Calculated properties

Within r2SCAN on r2SCAN+rVV10 geometries, intact adsorbed Hf(NEtMe)4 on hydroxylated m-HfO2(-111) surface with terminal OH, bridging OH and H2O coverages of 2.3, 2.3 and 2.3 nm⁻² (surface concentration Γ = 0.76 nm⁻²) (remark: at best metastable, as a reacted form is lower; a bond of the surface opens) is found to have a ΔE_vac (adsorbate-covered minus adsorbate-free surface) of -0.24 eV.
The adsorbed product of the step O-Mn(EtCp)* + HCOOH → O-Mn(O2CH)* + EtCpH (earlier: Mn(EtCp)2 binds at O-H and loses EtCp as EtCpH) on α-cristobalite SiO2(101) surface with 4.9 single silanol groups per nm² (surface concentration Γ = 0.61 nm⁻²) was studied in r2SCAN on r2SCAN+rVV10 geometries (remark: the product may have lower forms), where its ΔE_vac (adsorbate-covered minus adsorbate-free surface) equals -0.24 eV.